Calculated properties

Task: estimate the HSE06 ΔSCF on r2SCAN+rVV10 geometries result for a surface O atom (bonded to H and 2 La; 0.2 Å above the adsorbate-free surface's top heavy atom) beside reacted F2 (split into 2 × F (on La)) on (0001) face of hexagonal-phase La2O3 after hydroxylation, with OH at an areal density of 10.0 nm⁻² (adsorbate coverage of 0.83 per nm²) (remark: its lab check passed, but had no case like this; one of several forms of this termination; the surface is metastable, as it has a lower form; other products may be lower; a little less sure, as it converged slowly).
Answer: core-level O 1s binding energy (from the vacuum level of the adsorbate-free surface, calibrated to one measured line) 534.18 eV

Q: What does binary-encounter-Bethe (BEB) theory on G0W0 levels//ωB97X-D3(BJ) give for gaseous InMe2(SiCl3) (name: dimethyl(trichlorosilyl)indium) (remark: this method missed its lab check)?
A: The peak total electron-impact ionization cross section is 24.3 Å².

Q: What does r2SCAN-D4//rev-vdW-DF2 give for the sublimation 1/2 Al2(tBu)4(CH5N2)2(s) → AlC9H23N2(g) (CH5N2 has SMILES CN[NH-]) (hypothetical molecular crystal built by substitution into the Ga analogue's structure, P21/c, 4 f.u. per primitive cell) (remark: the same calculation in rev-vdW-DF2 missed its lab check on differences between like compounds)?
A: The static sublimation energy (no vibrations) is 162.0 kJ/mol and the sublimation enthalpy at 298 K (estimated as the static energy minus 2RT) is 157.1 kJ/mol.

Task: estimate the r2SCAN molecular dynamics result for one impact of a neutral 75 eV Ar atom on Si(100)-(2×1), with one F on each dimer atom (incident along the normal, on a line that passes 1.31 Å from Si 2.5 Å below the top and 0.63 Å from Si 3.9 Å below the top, slab at 0 K, depths below the host's highest atom, negative above it) (remark: one trajectory, not a mean).
Answer: gain in potential energy (at 0.7 fs) -0.02 eV, gain in potential energy (at 4.1 fs) 0.07 eV, gain in potential energy (at 7.5 fs) 0.49 eV, gain in potential energy (at 11 fs) 1.34 eV, gain in potential energy (at 14.4 fs) 1.66 eV and gain in potential energy (at 17.9 fs) 1.35 eV